formula	space group	case	theory	remark	net moment [μB/atom]
Ba3Sc2Cr2As2O5	I4/mmm	biaxially strained by -3% in the (100) plane, cell otherwise fixed	GGA-PBEsol	-	0.00
Pt2MnGa	Fm-3m	keeping the Ni2MnGa lattice	GGA-PBEsol	-	0.93
Fe4NiGa2	R-3m	biaxially strained by +1.5% in the (0001) plane, cell otherwise fixed	GGA-PBEsol	-	1.21
lithium hexafluoromolybdate(IV)	P312	-	r²SCAN	-	0.22
MnFe3Al2	Cmmm	external pressure of 8 GPa	GGA-PBEsol	-	0.26
Cr2ZrS4	C2/m	spins ferromagnetic	DFT-LDA	-	0.94
Fe3Cu	Fm-3m	-	GGA-PBEsol	-	1.84
C30H15IN9	P1	external pressure of 3 GPa	HSE06+D3(BJ)	doubtful: a missing or small moment may come from starting with too little spin, or none	0.00